DFT (r2SCAN) predicts that Ca3Pd4Zn2 in C2/m has an average QTAIM atomic volume of Ca of 14.7 Å³, an average QTAIM atomic volume of Pd of 26.3 Å³ and an average QTAIM atomic volume of Zn of 18.8 Å³.
r2SCAN+rVV10 gives Ba3NbAs4 in Pnma an average QTAIM atomic volume of Ba of 28.7 Å³, an average QTAIM atomic volume of Nb of 18.2 Å³ and an average QTAIM atomic volume of As of 36.2 Å³.
DFT (r2SCAN) predicts that LaAuGa3 in I4mm has an average QTAIM atomic volume of La of 22.8 Å³, an average QTAIM atomic volume of Au of 25.9 Å³ and an average QTAIM atomic volume of Ga of 18.0 Å³.
DFT (r2SCAN) predicts that SrPdPtIn in R3m has an average QTAIM atomic volume of Sr of 20.1 Å³, an average QTAIM atomic volume of Pd of 24.9 Å³, an average QTAIM atomic volume of Pt of 28.8 Å³ and an average QTAIM atomic volume of In of 22.0 Å³.